SnNaN (space group P6_3mc), T = 600 K | r²SCAN+rVV10 | frequency ω at which the normalized cumulative κ_L of 100 nm grains reaches 50% 105 1/cm | frequency ω at which the normalized cumulative κ_L of 100 nm grains reaches 90% 165 1/cm
elpasolite Rb2NaYF6 (space group Fm-3m), holes | HSE06+SOC (remark: The holes are so heavy that they may hop rather than move in bands, which the calculation assumes) | Seebeck coefficient at room temperature and a carrier concentration of 1e+18 cm⁻³ 831 uV/K | Seebeck coefficient at room temperature and a carrier concentration of 1e+19 cm⁻³ 633 uV/K | Seebeck coefficient at room temperature and a carrier concentration of 1e+20 cm⁻³ 434 uV/K | Seebeck coefficient at room temperature and a carrier concentration of 1e+21 cm⁻³ 235 uV/K
Be3ZnO4 (space group I-42m), T = 600 K | DFT-r2SCAN | frequency ω at which the normalized cumulative κ_L of 100 nm grains reaches 50% 172 1/cm | frequency ω at which the normalized cumulative κ_L of 100 nm grains reaches 90% 504 1/cm
cadmium pyroantimonate (space group Fd-3m), T = 300 K | DFT-r2SCAN | frequency ω at which the normalized cumulative κ_L of 100 nm grains reaches 50% 91 1/cm | frequency ω at which the normalized cumulative κ_L of 100 nm grains reaches 90% 312 1/cm
CdCu2SiSe4 (space group I-42m), T = 300 K | DFT-r2SCAN | cubic force at classical thermal amplitudes (% of harmonic) 21 | percentage share of four-phonon interactions in the scattering of heat-conducting phonons 17 | tunnelling contribution as a percentage of thermal conductivity 3
Ta2TiC3 (space group Immm) | DFT-r2SCAN | Ti root mean square displacement (1D RMSD) at 298 K 0.055 Å | Ta root mean square displacement (1D RMSD) at 298 K 0.049 Å | C root mean square displacement (1D RMSD) at 298 K 0.056 Å
scandium selenite (space group P6_3/m) | DFT-r2SCAN (remark: without LO-TO splitting) | maximum zone-center phonon frequency (no LO-TO splitting) 946 1/cm
Ag2ZnIn2S5 (space group Cm) | HSE06+SOC | intrinsic Seebeck coefficient at 900 K -459 uV/K